Simulation summary

PBEsol at r²SCAN's lattice gives a complex of Sc incorporated on the Si sublattice and an O interstitial defect (Sc(Si)–O(i)) in 4H-SiC (4H polytype, charge -3, Cs symmetry, atom: the defect's O, with 3 Si and 1 Sc as neighbours) an Einstein wavenumber ν̃_E in the stiffest direction with the remaining atoms held fixed of 648 cm⁻¹.